Calculated properties

We ran PET-OMat-S (machine-learned potential) on the (010) facet of Sn1 Ta5 [Cmmm] (6.8 Å thick layer) and found that its γ_surf is 2.87 J/m2.
We ran optPBE-vdW on the (010) facet of Al2 As1 In2 Sb3 [P1] (8.8 Å thick layer) and found that its ionization potential is 4.94 eV.
We ran DFT (r2SCAN) on Ag1 Er1 Si1 [P-62m] and found that its N(E) within ~0.2 eV of E_F is 1.312 states/eV per atom, its DOS spin polarization near E_F is -89.18 % and its largest local magnetic moment (spin contribution) is 2.968 μ_B.
When Cd incorporated on the Mo sublattice (Cd_Mo) in beta-MoGe2 (1 out of 9) is calculated with r2SCAN+rVV10, the substitution energy E_sub is 3.40 eV.